the aqueous equilibrium [Sc(SO4)(H2O)5]⁺ + H2O ⇌ [Sc(SO4)(OH)(H2O)5] + H⁺ (ligand, in any protonation state: sulfate) was studied in PBE0-D3(BJ)/SMD//B3LYP-D4 with 12 explicit outer waters (remark: the same calculation in ωB97M-V/SMD missed its lab check; the method's mean absolute error on like measurements is 2.2 log units), where its pKa value at 25 °C equals 7.0. Within ωB97M-V/C-PCM//B3LYP-D4 with no outer waters and a literature proton hydration energy, the reaction [Cr(SO<sub>4</sub>)(H<sub>2</sub>O)<sub>5</sub>]⁺(aq) ⇌ [Cr(SO<sub>4</sub>)(OH)(H<sub>2</sub>O)<sub>4</sub>](aq) + H⁺(aq) (ligand, in any protonation state: sulfate) (remark: the same calculation in ωB97M-V/SMD missed its lab check) is found to have a pKa value at 25 °C of -5.1. the aqueous equilibrium [Sr(C2H6O7P2)(H2O)5] + 2 H2O ⇌ [Sr(C2H5O7P2)(H2O)7]⁻ + H⁺ (ligand, in any protonation state: 1-hydroxyethane-1,1-diphosphonate) was studied in PBE0-D3(BJ)/SMD//B3LYP-D4 with 12 explicit outer waters (remark: the same calculation in ωB97M-V/SMD missed its lab check; the method's mean absolute error on like measurements is 2.2 log units), where its pKa value at 25 °C equals 7.9. [Cr(C<sub>2</sub>H<sub>4</sub>NO<sub>2</sub>)(H<sub>2</sub>O)<sub>4</sub>]²⁺(aq) ⇌ [Cr(C<sub>2</sub>H<sub>4</sub>NO<sub>2</sub>)(OH)(H<sub>2</sub>O)<sub>3</sub>]⁺(aq) + H⁺(aq) (ligand, in any protonation state: glycinate) was studied in ωB97M-V/C-PCM//B3LYP-D4 with no outer waters and a literature proton hydration energy (remark: the same calculation in ωB97M-V/SMD missed its lab check), where its pKa value at 25 °C equals -4.8.